Li7Nb12N24 [P-1] | DFT (PBEsol) (remark: without LO-TO splitting) | highest zone-center phonon frequency: 805 cm⁻¹
NbPt2Al [Fm-3m], at the lattice parameters of NbRu2Al | DFT (r2SCAN) | density of states within about 0.2 eV of the Fermi level: 0.687 states/eV per atom | mean Fermi velocity: 5.008 10⁵ m/s
Pb6S5 [C2/m] | DFT (r2SCAN) | density of states within about 0.4 eV of the Fermi level: 0.148 states/eV per atom
C2H8ClNOGe [P-1] | HSE06+D3(BJ) | calculated band gap: 5.30 eV
CdCN2 [P63/mmc] | DFT (r2SCAN) | density: 4.753 g/cm³ | mean distance to the nearest neighbour: 1.518 Å | lattice constant a: 3.554 Å | lattice constant c: 9.734 Å | mean distance from the Cd site to its 6 nearest neighbours: 2.379 Å
In2Ti2Al3Sb7 [R3m] | DFT (PBEsol) | net magnetic moment: 0.04 μB per atom
TaTe2 [Pa-3] | DFT (PBEsol) | density of states within about 0.4 eV of the Fermi level: 1.233 states/eV per atom
La2Hf2O7 [P21] | DD-RSH-CAM+SOC | calculated band gap: 7.07 eV [experimental value: La2Hf2O7 (Fd-3m): band gap = 5.6 eV (film, photoconductivity)]
Ga3AlN3P [Imm2], Cm-ordered, unlike-pair fraction 42% | HSE12 (remark: doubtful: it includes the strain energy of another functional's geometry) | energy relative to the R3m order: 25.36 meV/atom
Ga4Al3N2As5 [R3m] | DFT (r2SCAN) | formation energy: -0.42 eV per atom
Cu2SnSb [P-6m2], at the lattice parameters of Ni2SnSb | DFT (r2SCAN) | mean distance to the nearest neighbour: 2.565 Å | mean distance from the Cu site to its 8 nearest neighbours: 2.585 Å
NbMnNiAl [F-43m] | MACE-MPA-0 (machine-learned potential) (remark: without LO-TO splitting) | highest zone-center phonon frequency: 284 cm⁻¹
RbNiO6I [P312], at 1.5 gigapascals | DFT (LDA) | hole mass (harmonic mean over directions): 3.697 m_e
NbCo3Si2 [P4/mmm] | DFT (LDA) | density of states within about 0.2 eV of the Fermi level: 0.775 states/eV per atom
AuSn4InSb4 [P2] | hybrid DFT (HSE06) (remark: doubtful: it includes the strain energy of another functional's geometry) | formation energy: 0.13 eV per atom
3R-WS2, under uniaxial strain of +1% in the [1-100] direction | r²SCAN+D3(BJ) | energy relative to the unstrained cell: 1.296 meV/atom | uniaxial stress, positive in tension: 2.349 GPa
MoMnAs [P-43m] | r²SCAN+SOC | density of states within about 0.4 eV of the Fermi level: 0.398 states/eV per atom
La2Co17 [R-3m] | DFT (PBEsol) | density of states within about 0.4 eV of the Fermi level: 1.183 states/eV per atom | spin polarisation near the Fermi level: -64.26 % | shear modulus (Hill average): 72.94 GPa | Young's modulus (Hill average): 191.0 GPa | elastic constant C11: 267.9 GPa | elastic constant C12: 126.0 GPa
Ag3In2Sn2 [I4mm], under biaxial strain of +1% in the (001) plane | PET-OMat-S (machine-learned potential) | energy relative to the unstrained cell: 0.534 meV/atom | mean in-plane stress, positive in tension: 0.373 GPa
NiTi [P31m], under uniaxial strain of +2% in the [0001] direction | DFT (r2SCAN) | calculated band gap: 0.00 eV [experimental value: unstrained NiTi (phase not stated): band gap = 0 eV (metallic, no gap)]
FeIn3 [P42/mnm] | DFT (r2SCAN) (remark: doubtful: a missing or small moment may come from starting with too little spin, or none) | calculated smallest direct gap: 0.589 eV
Ge3As2Sb [C2/m], ε_biax = +3% in the (001) plane, all other strains zero | optPBE-vdW | energy relative to the unstrained cell: 12.71 meV/atom | mean in-plane stress, positive in tension: 2.412 GPa
FePtO4 [Imm2] | DFT (PBEsol) | net magnetic moment: 0.00 μB per atom
Ag2InGaO4 [P-3m1] | WC | mean electron effective mass: 0.29 electron masses
In4NP2As [Pmm2] | mBEEF | volume: 23.5 Å³ per atom
Cu2BiSbS2H4 [Amm2] | DFT (PBEsol) | reflectance at 589 nm: 51.70 % | refractive index at 589 nm: 4.462 | extinction coefficient at 589 nm: 2.667 | refractive index at 193 nm: 1.329 | extinction coefficient at 193 nm: 1.924
LiSr2AgP2 [P-6m2] | DFT (PBEsol) | bulk modulus: 56 GPa
Co4MgIn3 [P4/mmm] | r²SCAN+rVV10 | density of states within about 0.2 eV of the Fermi level: 0.454 states/eV per atom
InSnP [I4mm] | DFT (PBEsol) | density of states within about 0.2 eV of the Fermi level: 0.456 states/eV per atom | mean Fermi velocity: 9.631 10⁵ m/s
ZnY2SnN4 [I-42m] | r²SCANh | calculated band gap: 1.75 eV
SrCuO2 [Cmmm] | MACE-MPA-0 (machine-learned potential) | volume: 14.6 Å³ per atom
Y2NiZnO6 [C2/m] | DFT (r2SCAN) (remark: doubtful: it includes the strain energy of another functional's geometry) | formation energy: -2.56 eV per atom